Simulation summary

## single interstitial In atom in a-Si2N2O, net charge +3, mean of per-cell minimum-energy sites
r2SCAN meta-GGA results
remark: a learned potential made the glass; the guest binds to a flaw of the glass in some cells
Bader partial charge of indium: 1.82 e
N↑ − N↓: 0 Bohr magnetons

## CCHCHCHCCH2CH2CO adsorbed on Rh(211)
RPBE//rev-vdW-DF2 results
remark: the same calculation in rev-vdW-DF2 missed its lab check
reaction energy to form it from the gases CH4, H2O and H2: 9.94 eV

## α-quartz SiO2(0001) with 9.7 F per nm², surface O atom (bonded to 2 Si; 1.8 Å below the surface's top heavy atom; one of 7 alike)
r2SCAN ΔSCF on r2SCAN+rVV10 geometries results
remark: its lab check passed, but had no case like this
O 1s core ionization energy (vacuum-level reference, calibrated using one measured peak): 539.28 eV
ΔBE(O 1s) vs. the substrate peak: 0.28 eV
initial-state component of the O 1s binding energy shift with respect to the substrate line: -0.03 eV
screening component of the substrate-referenced oxygen 1s binding-energy shift: 0.31 eV

## clean (100)-oriented TiN surface, reaction RuCp2 → C10H9Ru* + H* (by C-H scission, on the surface's metal atoms; RuCp2 = bis(cyclopentadienyl)ruthenium) at a full inhibitor layer of bis(dimethylamino)dimethylsilane (bound by SiMe2(NMe2)2 → SiC4H12N* + C2H6N*; 1.1 per nm²), less one molecule per cell,, 1.78 nm² supercell
optB88-vdW//r2SCAN+rVV10 results
remark: not checked against measurements; other bonds change too
reaction energy to the adsorbed products, relative to the separated reactants: -0.13 eV

## bare Ru(0001), tetrakis(ethylmethylamido)hafnium adsorbed on a full inhibitor layer of butanal (bound by butanal → C4H7O* + ½ H2; 3.8 per nm²), 1.57 nm² cell, gas at 10 Pa
transition-state theory on rev-vdW-DF2//r2SCAN+rVV10 results
remark: not checked against measurements; with estimated vibrations
log10(θ) at adsorption-desorption equilibrium for the intact molecule, 250 °C, reactions ignored: -10.9

## clean amorphous InGaZnO4 surface, O atom (bonded to C and Al, and to Zn of the surface) of intact adsorbed AlMe2(OiPr), at a coverage of 0.86/nm²
r2SCAN ΔSCF on r2SCAN+rVV10 geometries results
remark: not checked against measurements; one small patch, and a learned potential made the glass
O 1s core-level shift (CLS) referenced to the O with bonded neighbors C and Al in the free Me2Al(OiPr) molecule: 0.51 eV
initial-state part of the O 1s shift (relative to O bonded to C and Al in gaseous AlMe2(OiPr)): 1.88 eV
final-state (screening) part of the O 1s shift (relative to O bonded to C and Al in gaseous AlMe2(OiPr)): -1.37 eV

## amorphous Ga-Zn-O with Ga:Zn = 5:1, O atom (bonded to 1 Ga and 3 Zn; 3.66 Å from the defect) at interstitial H (charge +1; as a hydroxyl; nearest metals Ga at 2.5 Å, Zn at 2.6 Å, Ga at 2.8 Å, Ga at 3.4 Å and Zn at 3.5 Å)
r2SCAN meta-GGA results
remark: such values missed their lab check; a learned potential made the glass; includes a lasting rearrangement of the glass
nuclear quadrupole coupling constant C_Q of ¹⁷O: 3.84 MHz
electric-field-gradient (EFG) asymmetry η: 0.81

## amorphous Si3N4 with 4.3 NH2 and 4.3 NH per nm², (ethylcyclopentadienyl)(pyrrolyl)ruthenium adsorbed on a full inhibitor layer of acetylacetone (enol) (bound by Hacac + NH2* → C5H7O2* + NH3; 3.4 per nm²), less one molecule per cell,, 1.16 nm² cell
transition-state theory on rev-vdW-DF2//r2SCAN+rVV10 results
remark: not checked against measurements; one patch of a glass that a learned potential made; the slab has a lower form; with estimated vibrations
Arrhenius E_des for intact molecular desorption at 250 °C: 0.61 eV
log10(k_des/s⁻¹) for molecular desorption at 150 °C: 10.7
log10(k_des/s⁻¹) for molecular desorption at 250 °C: 12.1
log10(k_des/s⁻¹) for molecular desorption at 350 °C: 13.0

## AgMo6S8 (R-3), r2SCAN structure
r2SCAN + SOC + Boltzmann transport with a constant mean free path results
remark: not checked against measurements
transverse orbital magnetoresistance ratio averaged over three axes for field times mean free path of 100 T nm: 1.8 %
transverse orbital magnetoresistance ratio averaged over three axes for field times mean free path of 1000 T nm: 43 %
orbital contribution to the longitudinal magnetoresistance at Bλ = 100 T nm, averaged over x, y and z: 1.1 %
orbital contribution to the longitudinal magnetoresistance at Bλ = 1000 T nm, averaged over x, y and z: 24 %

## the gas-phase dissociation Ba(OH)2 → Ba(OH) + OH
ωB97M-V//ωB97X-D3(BJ) results
remark: not checked against measurements
BDE(0 K): 4.58 eV

## the gas-phase dissociation HfCpMe3 → HfMe3 + Cp
r2SCAN-D4//ωB97X-D3(BJ) results
remark: not checked against measurements
BDE(0 K): 4.48 eV

## ion-pair production in the gas phase (e + CF3SF5 → SF5CF2⁺ + F⁻ + e), parent molecule: trifluoromethylsulfur pentafluoride
B2GP-PLYP-D3(BJ)//ωB97X-D3(BJ) results
remark: not checked against measurements
0 K thermochemical threshold energy: 10.88 eV